First-principles data

With rVV10, we obtain for tetragonal Al2PtNi in P4/mmm, No. 123 (ε = +1.6% along [001], all other strain components zero) a density of states within about 0.2 eV of the Fermi energy of 0.457 states/eV per atom, an average vF of 6.169 10⁵ m/s, an E_strained − E_unstrained of 2.268 meV per atom and an applied uniaxial stress (σ > 0 for tension) of 3.083 GPa.
With r2SCAN, we obtain for tetragonal AuCuPt2 in I4/mmm, No. 139 a density of states within about 0.2 eV of the Fermi energy of 0.752 states/eV per atom, an average vF of 4.220 10⁵ m/s, a direction-averaged ωp of 5.931 eV, an in-plane Drude plasma frequency of 5.949 eV, a c-axis unscreened plasma energy of 5.894 eV and a direction-averaged ρλ of 9.043 10⁻¹⁶ Ω m².
With N12, we obtain for orthorhombic AgPd3 in Cmmm, No. 65 a density of states within about 0.2 eV of the Fermi energy of 1.131 states/eV per atom and an average vF of 3.240 10⁵ m/s.
With rVV10, we obtain for rhombohedral vanadium disulfide (VS2) in R-3m, No. 166 (remark: not the ground state; doubtful) a density of states within about 0.2 eV of the Fermi energy of 0.798 states/eV per atom and an average vF of 2.767 10⁵ m/s.
Calculations on trigonal In2Co2Ge in P-3m1, No. 164 with TPSS yield a density of states within about 0.2 eV of the Fermi energy of 0.730 states/eV per atom.
With mBEEF, we obtain for ZrTe2S in P21/m (on the lattice of TiTe2S) a density of states within about 0.2 eV of the Fermi energy of 0.196 states/eV per atom.
With LDA, we obtain for CoPdNi4 in Cmmm (+2.25% biaxial strain in the (001) plane) a density of states within about 0.2 eV of the Fermi energy of 1.522 states/eV per atom, a spin polarization P close to the Fermi level of -79.08 % and a maximum local spin moment of 1.808 Bohr magnetons.
With LDA, we obtain for RuIr7 in Fm-3m a density of states within about 0.2 eV of the Fermi energy of 0.826 states/eV per atom.